Calculated properties

RbK2I3 (P-3m1) was studied in SevenNet-l3i5+D3(BJ) (machine-learned potential), where its volume equals 45.0 Å3/atom.

Within BEEF-vdW, Ca2Ni (I4/mcm) is found to have a volume of 26.8 Å3/atom.

Within HSE06+D3(BJ), Zr3SSe5 (P3m1) (+2% biaxial strain in the (0001) plane) is found to have a volume of 24.1 Å3/atom.

Within PET-OMat-S (machine-learned potential), Zr2Hf3Sc (No. 189) is found to have a volume of 22.8 Å3/atom.